Simulation summary

1. hydroxylated m-ZrO₂(1̄11) with 4.5 bridging OH/nm², reaction O-H* + MoOF4 → O-MoF4(OH)*, slab cell with a surface area of 1.33 nm²: rev-vdW-DF2//r2SCAN+rVV10 (remark: not checked against measurements; other bonds change too) reaction energy from the separated reactants to the adsorbed products -2.23 eV
2. interfacial Si in the Mo(110)/N-TiN(111) coincidence interface (N-terminated TiN), areal solute density 1/0.98 nm⁻², commensurate 14:13 surface cells, θ = 0.8°, ε(TiN) = 0.2%, -2.7%: DFT (r2SCAN) (remark: not checked against measurements; an idealized interface, with no sites tried inside the TiN; the fracture surfaces are metastable) fracture-surface segregation energy of a solute from a substitutional site in bulk Mo to the TiN fracture surface, negative if bound -1.60 eV
3. an N dangling bond (backed by two Si) near the interface of nitrided SiO2 on Si(001), 1.9 Å into the amorphous SiO2 from interface 2, total charge 0, reaction: N-H + H′2 → N-H′ + HH′: DFT (r2SCAN) (remark: one path at one site in one model; the same calculation in HSE06 missed its lab check) initial-state energy relative to the isolated neutral passivated site and gas-phase H₂ 0.00 eV, E(TS) w.r.t. isolated passivated site (q = 0) + gas-phase H₂ 3.55 eV, final-state energy E_FS measured from the neutral passivated site and gas-phase H₂ at infinite separation 0.00 eV
4. the aqueous cleavage of the Si-O bond of Si(OSiH3)(OH)2-OSiH3 (a cluster model of SiO2) by HF, 4 further explicit waters, etchant at 1 mol/L, associative path: LC-ωPBE-D3(BJ)/SMD//B3LYP-D4 (remark: this method missed its lab check; in ωB97M-V/SMD it lies below a neighboring minimum, so is no barrier from that side) Gibbs free energy of the second transition state (H transfer) relative to the separated reactants at 25 °C 49.3 kJ mol⁻¹, ΔG(separated reactants → Si-O cleavage TS3) at 25 °C 49.7 kJ mol⁻¹
5. Si adatom on Si-terminated fluorite CoSi2(311), unreconstructed, termination with the lowest surface energy: RPBE (remark: the same calculation in r2SCAN missed its lab check on pure metals' adatoms; this ideal face wouldn't be stable in equilibrium) activation energy for migration along [01̄1] 0.63 eV, migration barrier perpendicular to [01̄1] 0.89 eV
6. gaseous [InH3]2: PBE0-D3(BJ) shortest In-H bond in the coordination sphere of the central atom 1.706 angstrom, r_max(In–H), central atom to ligand 1.943 angstrom, IAO net atomic charge on the central indium atom 0.50 e, net atomic charge of the central indium atom by Bader partitioning 1.11 e, separation of the two central atoms 2.942 angstrom
7. non-crystalline InGaZnO₄, O atom (bonded to 1 In, 1 Ga and 2 Zn; 3.16 Å from the defect) at an O vacancy holding one H (charge +1; as H on metal; the missing O was bonded to 1 In and 2 Zn; nearest metals Zn at 2.0 Å, In at 2.1 Å, Zn at 2.3 Å, Ga at 2.8 Å and Ga at 3.0 Å): LAK on r2SCAN geometries (remark: such values missed their lab check; a learned potential made the glass) C_Q(¹⁷O) -2.27 MHz
8. α-cristobalite SiO2(101) with 2.4 OSiMe3 and 2.4 OH per nm², surface O atom (bonded to H and Si, and to Ga of the adsorbate; 3.4 Å below the adsorbate-free surface's top heavy atom) beside intact adsorbed GaMe3, coverage 0.61 per nm²: r2SCAN+rVV10 (remark: one of several forms of this termination) O–H bond length 0.97 angstrom, O–Si bond length 1.65 angstrom, O–Ga(ads) bond length 2.24 angstrom